Simulation summary

r2SCAN meta-GGA predicts that tetragonal Y4PtIn3 (space group P4/mmm, #123) has a colour CIELAB (L*) of 78, a colour CIELAB (a*) of -1, a colour CIELAB (b*) of -2 and a colour CIELAB (C*) of 3. r2SCAN meta-GGA predicts that hexagonal PrRh6Ge4 (space group P-6m2, #187) has a colour CIELAB (L*) of 77, a colour CIELAB (a*) of 2, a colour CIELAB (b*) of 0.00 and a colour CIELAB (C*) of 2. r2SCAN+rVV10 gives orthorhombic RuIBr2 (space group Amm2, #38) a colour CIELAB (L*) of 61, a colour CIELAB (a*) of 3, a colour CIELAB (b*) of -1 and a colour CIELAB (C*) of 3. r2SCAN meta-GGA predicts that Y2MgRu (space group P4/mmm) has a colour CIELAB (L*) of 79, a colour CIELAB (a*) of -3, a colour CIELAB (b*) of 4 and a colour CIELAB (C*) of 5. r2SCAN+rVV10 gives monoclinic BaPdBr5 (space group C2/c, #15) a colour CIELAB (L*) of 62, a colour CIELAB (a*) of -10, a colour CIELAB (b*) of 29 and a colour CIELAB (C*) of 31. r2SCAN meta-GGA gives Sc3NiRu2In3 (space group P-62m) a colour CIELAB (L*) of 76, a colour CIELAB (a*) of 1, a colour CIELAB (b*) of -1 and a colour CIELAB (C*) of 1. r2SCAN meta-GGA predicts that RhIr2 (space group Immm) has a colour CIELAB (L*) of 90, a colour CIELAB (a*) of -1, a colour CIELAB (b*) of 0.00 and a colour CIELAB (C*) of 1. r2SCAN meta-GGA predicts that hexagonal HfSnAs2 (space group P-6m2, #187) has a colour CIELAB (L*) of 77, a colour CIELAB (a*) of 0.00, a colour CIELAB (b*) of -3 and a colour CIELAB (C*) of 3. r2SCAN meta-GGA predicts that monoclinic In8Ga2Bi (space group C2/m, #12) has a colour CIELAB (L*) of 94, a colour CIELAB (a*) of 0.00, a colour CIELAB (b*) of 0.00 and a colour CIELAB (C*) of 0.00. r2SCAN meta-GGA gives Nb4SiC3 MAX phase a colour CIELAB (L*) of 79, a colour CIELAB (a*) of 0.00, a colour CIELAB (b*) of 1 and a colour CIELAB (C*) of 1. r2SCAN meta-GGA gives gamma-TiH (space group P42/mmc, #131) a colour CIELAB (L*) of 75, a colour CIELAB (a*) of 2, a colour CIELAB (b*) of -5 and a colour CIELAB (C*) of 6. r2SCAN meta-GGA predicts that tongbaite (Cr3C2) has a colour CIELAB (L*) of 80, a colour CIELAB (a*) of -1, a colour CIELAB (b*) of 3 and a colour CIELAB (C*) of 3. r2SCAN+rVV10 predicts that orthorhombic La4As3Se (space group Pmmm, #47) has a colour CIELAB (L*) of 62, a colour CIELAB (a*) of 0.00, a colour CIELAB (b*) of 1 and a colour CIELAB (C*) of 1. r2SCAN meta-GGA predicts that orthorhombic Sr2PdAgIn4 (space group Amm2, #38) has a colour CIELAB (L*) of 80, a colour CIELAB (a*) of -2, a colour CIELAB (b*) of 0.00 and a colour CIELAB (C*) of 2. r2SCAN meta-GGA gives Ti2RhN (space group R-3m) a colour CIELAB (L*) of 79, a colour CIELAB (a*) of 0.00, a colour CIELAB (b*) of 3 and a colour CIELAB (C*) of 3. r2SCAN meta-GGA predicts that rhombohedral LaNiPtAl (space group R3m, #160) has a colour CIELAB (L*) of 82, a colour CIELAB (a*) of -2, a colour CIELAB (b*) of 8 and a colour CIELAB (C*) of 8.